Task: estimate the HSE06 result for the complex formed by a Cl-on-O substitution and a Si-on-Al substitution (ClO–SiAl) in corundum (Al2O3) (defect charge -1, electron spin 1/2, point symmetry ~C1).
Answer: sum of Al atomic spin populations 0.07 electrons, sum of Cl atomic spin populations 0.07 electrons, sum of O atomic spin populations 0.31 electrons and sum of Si atomic spin populations 0.55 electrons

Q: What does r²SCAN on HSE06 geometries give for the complex formed by a Ga-on-Hf substitution and an Y-on-Zr substitution (GaHf–YZr) in ordered Hf0.5Zr0.5O2 (Pc, #7) (polar orthorhombic phase, Hf and Zr in alternate (001) planes, charge -1, spin 1/2, about C1 symmetry, nucleus: O with 1 Hf at 2.04 Å, 1 Ga at 2.06 Å and 1 Zr at 2.19 Å, 2.58 Å from the atom with the most spin) (remark: this charge is never the stable one)?
A: The ¹⁷O C_Q is -1.98 MHz and the local spin population from Voronoi analysis is 0.099 electrons.